compound; space group; case; theory; remark; directionally averaged hole effective mass (harmonic mean) [mₑ]
tetragonal magnesium tantalum oxide (MgTa₂O₆); P4₂/mnm, No. 136; uniaxial [001] strain of +3.6%; RPBE; -; 1.809
monoclinic ZrSnSi₂O₈; Pm, No. 6; cell parameters taken from ZrTiSi₂O₈; DFT (PBEsol); doubtful; 2.790